First-principles data

At the DFT-r2SCAN level, Mg$_{11}$Ir$_4$In$_9$ in Cmmm shows a heat of formation of -0.2 eV/atom.
At the DFT-r2SCAN level, V$_2$PdPt$_5$ in Pbam shows a heat of formation of -0.5 eV/atom.
According to DFT-r2SCAN, Mn2Ni9Sn in P4/mmm has a heat of formation of -0.2 eV/atom.
At the r²SCAN+rVV10 level, Rb$_3$Np$_2$PuTe$_6$ in P$\bar{3}$1m shows a heat of formation of -1.4 eV/atom.